The (11-20) surface of CoCu (P-6m2, no. 187) (film 6.1 angstroms in thickness) was studied in DFT-PBEsol, where its surface energy equals 2.30 J/m2.

The (100) surface of AuCuBi (P4/nmm, no. 129) (film 10.5 angstroms in thickness) was studied in DFT-PBE (remark: doubtful: it includes the strain energy of another functional's geometry), where its surface energy equals 0.56 J/m2.

Within DFT-PBEsol, the (100) surface of delta′-Ti2N (film 10.3 angstroms in thickness) is found to have a work function of 3.33 eV.

Within DFT-r2SCAN, the (110) surface of ThGe2 (I4_1/amd, no. 141) (film 7.1 angstroms in thickness) is found to have a work function of 3.83 eV.